triclinic Sn2GeRuS4 [P1] was studied in r2SCAN, where its shear modulus of elasticity equals 41 GPa and its Young's modulus of elasticity equals 103 GPa.
Cs2Ni2W3O12 [P213] was studied in r2SCAN, where its shear modulus of elasticity equals 33 GPa and its Young's modulus of elasticity equals 82 GPa.
Within r2SCAN+U, trigonal Mo2Si2O7 [P-31m] is found to have a shear modulus of elasticity of 49 GPa and a Young's modulus of elasticity of 132 GPa.
Within r2SCAN, orthorhombic LiSi3B [Pnma] is found to have a shear modulus of elasticity of 80 GPa and a Young's modulus of elasticity of 187 GPa.
MgTeS3 [R3c] was studied in r2SCAN+rVV10, where its shear modulus of elasticity equals 28 GPa and its Young's modulus of elasticity equals 71 GPa.
hexagonal ZrBeSi [P6_3/mmc] was studied in r2SCAN, where its shear modulus of elasticity equals 123 GPa and its Young's modulus of elasticity equals 287 GPa.
tetragonal Ba4NiP2 [I-42d] was studied in r2SCAN, where its shear modulus of elasticity equals 16 GPa and its Young's modulus of elasticity equals 41 GPa.
cubic Mn2Al3 [P4_132] was studied in r2SCAN, where its shear modulus of elasticity equals 62 GPa and its Young's modulus of elasticity equals 149 GPa.
orthorhombic W2CuGaAl4 [Pmm2] was studied in r2SCAN, where its shear modulus of elasticity equals 113 GPa and its Young's modulus of elasticity equals 278 GPa.
Within r2SCAN+rVV10, trigonal InBi9Sb2 [P-3m1] is found to have a shear modulus of elasticity of 17 GPa and a Young's modulus of elasticity of 46 GPa.
Within r2SCAN+rVV10, tetragonal Ag2MgGeTe4 [I-4] is found to have a shear modulus of elasticity of 13 GPa and a Young's modulus of elasticity of 36 GPa.
rhombohedral carbon dioxide (CO2) [R-3m] was studied in r2SCAN+rVV10, where its shear modulus of elasticity equals 6 GPa and its Young's modulus of elasticity equals 16 GPa. When CO2 (solid, Pa-3) is measured, the Young's modulus is 13.12 GPa (80 K).